Crystal  Symmetry  Theory  Result
InRh₂Sc₆  Immm  r²SCAN  5p-projected electron count per In site in the occupied bands 2.9; E_F-referenced center of mass of the occupied In 5p partial DOS -2.01 eV
VNpBaO₆  P312  r2SCAN+U  volume per atom 15.9 Å^3/atom
ZnScY₂N  P4/mmm  r²SCAN  Re(ε) at 633 nm 7.1; Im(ε) at 633 nm 16
Mg2AgIn2  Amm2  r²SCAN  E_f -0.10 eV per atom